MgTiN$_2$ (Pnma) by HSE06 => calculated VBM–CBM gap 1.6 eV
TiTaC$_2$ (R-3m), neutral carbon vacancy ($\mathrm{V_{C}}$), C-rich limit by r2SCAN => E$_f$ 0.7 eV